{"formula": "K2SrZn2Se3S", "sg": "P-1", "xc": "GGA-PBEsol", "remark": "doubtful: it relaxed to a cell whose proportions differ from the given one's by over 8%", "formation energy [eV atom⁻¹]": -1.2}